Simulation summary

Q: What does MACE-MPA-0 (machine-learned potential) give for neutral antisite Pt on the Al sublattice in tetragonal Pt2CuAl (#123) (32-atom simulation cell, with respect to the elemental phases)?
A: The defect formation energy is 2.6 eV.

Task: estimate the DFT-LDA result for a (11-20)-oriented surface of rhombohedral PbSnSSe (#160) (4.2-Å-thick slab) (remark: doubtful: the cells may differ in a second way, such as a distortion that only some of them made, so their differences needn't come from the stated change).
Answer: electron affinity 3.5 eV

Task: estimate the GGA-PBEsol result for a (110)-oriented film of SrTiF6 (approximately 9 Å thick, indexed in the unit cell of the ordered structure).
Answer: electron affinity 4.8 eV

Task: estimate the r²SCAN+D4 result for a (110)-oriented surface of tetragonal Sr2Ca (#139) (11.6-Å-thick slab).
Answer: density of states within about 0.2 eV of the Fermi level 1.244 states/eV per atom